Simulation summary

crystal	space group	case	theory	remark	total magnetic moment per cell [μB]	maximum atom-resolved spin moment [μB]
H4CoO2Cl2	C2/m	Te substituting for Cl, 25% Te	MS2	-	5	2.420
Al2Ga2AsPSb2	Pm	neutral Sb vacancy (site 2 of 2), 32-atom cell	HSE06 hybrid DFT	doubtful	0.000	0.000
cubic perovskite RbMgF<sub>3</sub>	#221	Sr at the Rb position (SrRb), 12.5% Sr	r2SCAN meta-GGA	doubtful	0.226	0.003
reidite (ZrSiO4)	I41/a	N substituting for O, 3.12% N	DFT (PBEsol)	-	1	0.478
S	P3221	Sb substituting for S, 1 in 27	RPBE+D3	-	1	0.315
monoclinic ordered ZnSn<sub>0.5</sub>Ge<sub>0.5</sub>N<sub>2</sub>	#7	C at the N position (CN) (site 3 of 4), 6.25% C	DFT (PBE)	-	0.979	0.231
InGaTe2	P-6m2	Cd substituting for In, 1 in 8	DFT-LDA	doubtful	0.000	0.000
orthorhombic Li<sub>3</sub>AsO<sub>4</sub>	#31	N at the O position (NO) (site 3 of 3), 1 in 16	PBE+D3	-	1	0.918